Simulation summary

Q: What does r2SCAN+rVV10 give for monoclinic In2UI8 (space group C2/m, monoclinic)?
A: The occupation n_5p per I atom is 5.2 and the iodine 5p band centre (filled states only, valence band top at zero) is -1.76 eV.

Task: estimate the r²SCAN result for cubic GaCr5Se8 (space group F-43m, cubic).
Answer: occupation n_4s per Ga atom 1.1, mean energy of the filled gallium 4s states measured from the Fermi level -8.02 eV, occupation n_4p per Ga atom 1.7, occupation n_3d per Cr atom 4.7, mean energy of the filled chromium 3d states measured from the Fermi level -2.36 eV and occupation n_4p per Se atom 4.6

Q: What does r2SCAN+rVV10 give for monoclinic C10H15NO2S (space group P21, monoclinic)?
A: The occupation n_2p per N atom is 4.2, the nitrogen 2p band centre (filled states only, valence band top at zero) is -3.17 eV, the occupation n_3p per S atom is 1.9 and the sulfur 3p band centre (filled states only, valence band top at zero) is -6.98 eV.

Task: estimate the r2SCAN+rVV10 result for triclinic C6H14N2O2Si (space group P-1, triclinic).
Answer: occupation n_2p per N atom 3.2, nitrogen 2p band centre (filled states only, valence band top at zero) -3.14 eV, occupation n_1s per H atom 0.7, hydrogen 1s band centre (filled states only, valence band top at zero) -3.98 eV, occupation n_3p per Si atom 1.5 and silicon 3p band centre (filled states only, valence band top at zero) -3.77 eV

Task: estimate the r²SCAN result for hexagonal Sc3FeAl3Sn2 (space group P-62m, hexagonal).
Answer: occupation n_5s per Sn atom 1.3, mean energy of the filled tin 5s states measured from the Fermi level -7.99 eV, occupation n_5p per Sn atom 3.2 and mean energy of the filled tin 5p states measured from the Fermi level -2.80 eV

Q: What does r²SCAN give for orthorhombic TmFe4Si2 (space group Pnnm, orthorhombic)?
A: The occupation n_5d per Tm atom is 2.5, the mean energy of the filled thulium 5d states measured from the Fermi level is -2.84 eV, the occupation n_3d per Fe atom is 6.8, the mean energy of the filled iron 3d states measured from the Fermi level is -2.47 eV, the occupation n_3p per Si atom is 3.2 and the mean energy of the filled silicon 3p states measured from the Fermi level is -3.66 eV.

Task: estimate the r2SCAN+rVV10 result for triclinic C12H36AgBiI12N4 (space group P-1, triclinic).
Answer: occupation n_2p per C atom 3.0, carbon 2p band centre (filled states only, valence band top at zero) -5.79 eV, occupation n_2p per N atom 3.7, nitrogen 2p band centre (filled states only, valence band top at zero) -9.02 eV, occupation n_1s per H atom 0.6 and hydrogen 1s band centre (filled states only, valence band top at zero) -6.67 eV

Task: estimate the r²SCAN result for tetragonal LaFeCuSi2 (space group I-4m2, tetragonal).
Answer: occupation n_3d per Cu atom 9.7, mean energy of the filled copper 3d states measured from the Fermi level -3.68 eV, occupation n_3p per Si atom 3.1 and mean energy of the filled silicon 3p states measured from the Fermi level -3.14 eV

Task: estimate the r²SCAN result for orthorhombic Ni3Cu2Ga8 (space group Cmmm, orthorhombic).
Answer: occupation n_3d per Ni atom 8.9, mean energy of the filled nickel 3d states measured from the Fermi level -2.30 eV, occupation n_3d per Cu atom 9.6, mean energy of the filled copper 3d states measured from the Fermi level -4.15 eV, occupation n_4s per Ga atom 1.1 and mean energy of the filled gallium 4s states measured from the Fermi level -6.99 eV

Q: What does r²SCAN give for CrPd3Au12 (space group P4/mmm)?
A: The occupation n_3d per Cr atom is 4.9, the mean energy of the filled chromium 3d states measured from the Fermi level is -1.55 eV, the occupation n_4d per Pd atom is 9.5, the mean energy of the filled palladium 4d states measured from the Fermi level is -2.02 eV, the occupation n_5d per Au atom is 9.7 and the mean energy of the filled gold 5d states measured from the Fermi level is -4.23 eV.

Q: What does r2SCAN+U give for trigonal Sr3Fe2TeO9 (space group P-3c1, trigonal)?
A: The occupation n_2p per O atom is 5.2 and the oxygen 2p band centre (filled states only, valence band top at zero) is -2.16 eV.

Task: estimate the r²SCAN result for triclinic Sr4MnN4 (space group P-1, triclinic).
Answer: occupation n_3d per Mn atom 5.1, manganese 3d band centre (filled states only, valence band top at zero) -3.77 eV, occupation n_2p per N atom 4.5 and nitrogen 2p band centre (filled states only, valence band top at zero) -2.90 eV

Q: What does r²SCAN give for tetragonal MgPd2Sb (space group P4/mmm, tetragonal)?
A: The occupation n_4d per Pd atom is 9.5, the mean energy of the filled palladium 4d states measured from the Fermi level is -3.30 eV, the occupation n_5s per Sb atom is 1.7, the mean energy of the filled antimony 5s states measured from the Fermi level is -9.99 eV, the occupation n_5p per Sb atom is 3.7 and the mean energy of the filled antimony 5p states measured from the Fermi level is -4.20 eV.

Task: estimate the r²SCAN result for orthorhombic YScGa2 (space group Amm2, orthorhombic).
Answer: occupation n_4d per Y atom 2.0, mean energy of the filled yttrium 4d states measured from the Fermi level -1.76 eV, occupation n_3d per Sc atom 1.6, mean energy of the filled scandium 3d states measured from the Fermi level -1.23 eV, occupation n_4s per Ga atom 1.1 and mean energy of the filled gallium 4s states measured from the Fermi level -6.31 eV

Q: What does r²SCAN give for trigonal EuB12H12 (space group P31c, trigonal)?
A: The occupation n_5d per Eu atom is 0.9, the europium 5d band centre (filled states only, valence band top at zero) is -6.32 eV, the occupation n_4f per Eu atom is 7.0, the europium 4f band centre (filled states only, valence band top at zero) is -0.04 eV, the occupation n_2p per B atom is 2.4 and the boron 2p band centre (filled states only, valence band top at zero) is -5.97 eV.

Task: estimate the r2SCAN+rVV10 result for SrCI (space group C2/m).
Answer: occupation n_2p per C atom 3.3, occupation n_5p per I atom 5.7 and iodine 5p band centre (filled states only, valence band top at zero) -0.91 eV